Calculated properties

| compound | symmetry | case | method | remark | result |
|---|---|---|---|---|---|
| Ag10In3SnSb2 | Pm | - | HSEsol | - | density of states within about 0.4 eV of the Fermi level 0.268 states/eV per atom |
| Ba2AlTe4 | P2_1/m | - | rMS-RPBEl | doubtful | density of states within about 0.4 eV of the Fermi level 0.035 states/eV per atom |
| TiFeIrGa | F-43m | Pd_Ir center, 1 in 8 | DFT (PBEsol) | doubtful: the moment doesn't fit the electron count, so bands are partly filled on this k-mesh | density of states within about 0.4 eV of the Fermi level 0.397 states/eV per atom; spin polarisation near the Fermi level 7.85 %; net spin moment of the cell 0.625 μB; largest spin moment on one atom 0.125 μB |
| Mg3IrCu2 | P-3m1 | Ni_Cu center (site 3 of 3), 1 in 12 | MS0 | - | density of states within about 0.4 eV of the Fermi level 0.348 states/eV per atom |
| Pd5Sn7 | I4mm | As_Sn center (site 2 of 3), 1 in 21 | r2SCAN meta-GGA | - | density of states within about 0.4 eV of the Fermi level 0.368 states/eV per atom |
| B2 VRu | Pm-3m | In substituting for V, 1 in 16 | HSE06 hybrid DFT | - | density of states within about 0.4 eV of the Fermi level 0.857 states/eV per atom |
| MnRu2Sb | Fm-3m | Fe substituting for Mn, 1 in 8 | DFT (PBEsol) | - | density of states within about 0.4 eV of the Fermi level 0.596 states/eV per atom; spin polarisation near the Fermi level 65.03 %; net spin moment of the cell 33.09 μB; largest spin moment on one atom 3.561 μB |
| CrMnSb2O8 | Cmmm | - | DFT (PBEsol) | not the ground state | density of states within about 0.4 eV of the Fermi level 0.247 states/eV per atom; spin polarisation near the Fermi level 45.87 %; shear modulus (Hill average) 89.90 GPa; Young's modulus (Hill average) 233.0 GPa; largest spin moment on one atom 3.099 μB; Poisson's ratio (Hill average) 0.296 |